Simulation summary

TiNiGe (space group Pnma), O at an interstitial site (O_i)
functional: BEEF-vdW
single-atom oxygen binding energy in the host: 1.47 eV
volume change on inserting one O atom: 9.6 Å³
change in total magnetic moment of the cell on adding one O atom: 0.00 Bohr magnetons

crystal of silicon grown at 900 °C with gallium impurities at a density of 10^20 cm⁻³
functional: our DFT code (r2SCAN)
log10 of the free hole concentration p in cm⁻³: 20.00
log10 of the compensating charge density in cm⁻³: 12.02
chemical-potential supersaturation: -0.0435 eV

BiGa2Al(BO3)4 (space group C2)
functional: DFT-r2SCAN
cell volume per atom: 9.6 A^3/atom

InP with 2×10¹⁴ cm⁻³ Cd at +0.6% strain
functional: VASP (PBEsol)
binding energy E_b: 36.1 meV
impurity freeze-out temperature: 58.9 K

NaLi2Au (space group Fm-3m), (111) surface
functional: PET-MAD
transition-state energy for NH3 dissociation (MLIP energies and geometries): 0.53 eV
non-dissociative NH3 adsorption energy for structures optimised and evaluated with a machine-learning interatomic potential: -0.55 eV
MLIP energy of adjacent coadsorbed NH3 fragments (MLIP-relaxed structures): -0.57 eV

In2O3: In2O3 with 1 Al, 1 N and 2 H added, and 1 In removed, in charge state −1, structure 679dda
functional: our DFT code (PBEsol)
energy relative to the initial configuration: -3.31 eV

CeNiGa2 (space group Cmcm)
functional: DFT-r2SCAN
E_f: -0.61 eV atom⁻¹

ZnThN2 (space group R-3m)
functional: HSE06+D3
E_f: -0.99 eV atom⁻¹

GaP with 3×10¹³ cm⁻³ Cd at +0.1% strain
functional: VASP (r2SCAN)
remark: the next with an even envelope
spacing to the next energy level: 5.22 meV

HF in the presence of O=C(O)C(Cl)(Cl)Cl at 500 Pa and 210 °C
functional: our DFT code (PBE-D3)
remark: the pressure is the additive's, beside 1,000 Pa of HF
additive-assisted transition-state energy on nitride: -0.63 eV
helper-mediated fraction of the overall rate on nitride: 0.43
additive-assisted transition-state energy on oxide: 0.00 eV
log₁₀ S (selectivity for nitride): 3.79

RbBa3(N3)Te3 (space group P2/m), H at an interstitial site (H_i)
functional: r2SCAN, against HSE06's band edges
depth of the deepest CTL from the closest band edge: 1.12 eV
donor CTL below the CB minimum: 1.12 eV
acceptor ionization energy: 1.27 eV

Pa2N2Te (space group P-3m1), (01-12) surface
functional: r2SCAN+rVV10
surface energy: 1.29 J/m^2

BaPb3ZnF10 (space group I4mm)
functional: DFT-r2SCAN
E_f: -2.89 eV atom⁻¹

Th3CN2 (space group P-3m1), (01-11) surface
functional: DFT-r2SCAN
surface energy: 1.33 J/m^2

Ti2SnH3 (space group P4/nmm)
functional: DFT-r2SCAN
cell volume per atom: 11.3 A^3/atom

Ca3GeO5 (space group Pmn21)
functional: DFT-r2SCAN
cell volume per atom: 14.4 A^3/atom

LaRu2Al2B (space group P4/mmm)
functional: DFT-r2SCAN
magnetization M: 0.00 μB per atom

LiCa (space group Pm-3m)
functional: r2SCAN+rVV10
magnetization M: 0.00 μB per atom

GdAlSi (space group I41md)
functional: DFT-r2SCAN
magnetization M: 0.00 μB per atom

Si: silicon with 1 B and 1 H added, and 3 Si removed, structure 32a53a
functional: our DFT code (PBEsol)
energy relative to the initial configuration: -1.45 eV

ThTc2B2 (space group Fddd)
functional: DFT-r2SCAN
mass per unit volume: 9.73 g/cc
energy above the convex hull of competing phases: 44 meV atom⁻¹
crystal binding energy relative to isolated atoms: 6.56 eV atom⁻¹
DOS at E_F: 0.72 per eV per atom

CuScSe2 (space group P3m1), (01-12) surface
functional: r2SCAN+rVV10
semilocal ionisation potential IP = E_vac − E_V: 4.98 eV
electron affinity at the semilocal level: 4.15 eV

AlB2 (space group P6/mmm), (0001) surface
functional: DFT-r2SCAN
H2 dissociation barrier starting from the gas-phase molecule at the r2SCAN level: 0.31 eV
E_TS for H2 dissociation in r2SCAN: 0.31 eV
H2 dissociated-state energy with the fragments next to each other (r2SCAN meta-GGA): -1.38 eV

BaIr2Al2 (space group P4/nmm), (001) surface, alternative slab cut
functional: DFT-PBE
surface energy: 1.01 J/m^2